DFT results

According to r²SCAN ΔSCF on r²SCAN+rVV10 geometries, a surface Al atom (bonded to 3 O, and to N of the adsorbate; 0.3 Å above the adsorbate-free surface's top heavy atom; one of 3 alike) beside intact adsorbed Hf(NEtMe)4 on clean α-Al2O3(0001) (adsorbate coverage of 0.73 per nm²) (remark: its lab check passed, but had no case like this) has a core-level Al 2p3/2 binding-energy shift (relative to the substrate's own line) of -0.70 eV, an initial-state part of the Al 2p3/2 shift (relative to the substrate's own line) of -0.80 eV and a final-state (screening) part of the Al 2p3/2 shift (relative to the substrate's own line) of 0.10 eV.